{"compound": "bare monoclinic HfO2(001)", "system": "surface Hf atom (bonded to 6 O; 0.9 Å below the adsorbate-free surface's top heavy atom) beside reacted HBr (split into Br (on Hf) and H (on O)), coverage 0.95 per nm²", "method": "PBEsol ΔSCF on r2SCAN+rVV10 geometries", "remark": "its lab check passed, but had no case like this; the surface is metastable, as it has a lower form; its calibration, in a metal, may not carry over; other products may be lower; less sure for a transition metal in a compound", "core-level Hf 4f7/2 binding energy (from the vacuum level of the adsorbate-free surface, calibrated to one measured line) [eV]": 21.80}